Simulation summary

InAu$_{2}$Ag$_{6}$ in C2/c | r²SCAN | unscreened plasma frequency 6.24 eV | square root of the mean-square Fermi velocity 10.4 ×10⁵ m/s | product of electrical resistivity ρ and carrier mean free path λ 13.8 ×10⁻¹⁶ Ω m² | ħω_p,min 5.89 eV | maximum Drude plasma frequency 6.42 eV | ρλ along the most favorable axis 12.8 ×10⁻¹⁶ Ω m²
GaPtCa$_{2}$ in P2$_{1}$/m | r²SCAN | average volume per atom 24.9 Å3/atom
RuCr$_{4}$Mo in F$\bar{4}$3m | r²SCAN | unscreened Drude ħω_p 3.75 eV | lowest-energy plasmon 10.91 eV | LSPR quality factor −ε′/ε″ (λ = 633 nm) 0.26 | solar absorptance of an opaque sample 33 % | visible light transmission (VLT) through a 10 nm film 11 % | average interband contribution to Im(ε) in the 800–2500 nm range 67
Ag$_{3}$Dy$_{2}$RbTe$_{5}$ in Cmcm | HSE (remark: 4f levels left out) | calculated smallest direct band-gap energy E$_{g}$,dir 1.71 eV | bandgap calculated with spin–orbit coupling (SOC) 1.38 eV | calculated minimum direct band gap with spin-orbit coupling 1.53 eV
La4Y3S8 in C2/m | r2SCAN+rVV10 | d$_{NN}$(Y–S) 2.77 Å | d$_{NN}$(La–S) 2.85 Å
CoHf$_{2}$Ge$_{2}$ in C2/m | r²SCAN | electric field gradient V$_{zz}$ at Co -4.24 ×10²¹ V/m² | asymmetry parameter of the electric field gradient at Co 0.33 | Co quadrupolar coupling magnitude 43.1 MHz | highest-frequency Co NQR line 9.13 MHz
GaZnPt$_{2}$Ba in I$\bar{4}$m2 | r²SCAN | hyperbolic window width 0.00 eV | average interband contribution to Im(ε) in the 800–2500 nm range 27
Hg$_{2}$CeCs$_{2}$S$_{5}$ in P2/c | r2SCAN+rVV10 | ΔE$_{f}$ -1.23 eV per atom